Within r²SCAN, tetragonal ordered MgIn3.75Ga0.25 (P4/mmm) is found to have an interband imaginary permittivity ε″ at 3 eV of 4.3 and an interband imaginary permittivity ε″ at 5 eV of 0.92. monoclinic Y2NiGe (P21/m) was studied in r²SCAN, where its nearest-neighbour bond length d(Ni–Ge) equals 2.60 Å and its nearest-neighbour bond length d(Y–Ni) equals 2.85 Å. Within r²SCAN+rVV10, orthorhombic Ba2ZnSb (Amm2) is found to have a C44 of 13.1 GPa, a C55 of 14.1 GPa and a C66 of 30.6 GPa. Within r²SCAN, trigonal TiVInC (P-3m1) is found to have a bulk modulus B of 144 GPa.